Calculated properties

formula & symmetry & system & functional & volume per atom [Å³ per atom] \\
\hline
V₃TiC₃ & R3m & (0001) biaxial strain, ε = +3% & r²SCAN & 10.6 \\
ordered ZrSe₁.₅Te₀.₅ & C2/m & uniaxial strain ∥ [010]: +1% & r2SCAN+D3(BJ) & 27.3 \\
Mg2HfZrRh2Ga2 & Fmm2 & - & GGA-PBEsol & 17.1 \\
BeP₂ & P2₁/c & - & GGA-PBEsol & 16.0 \\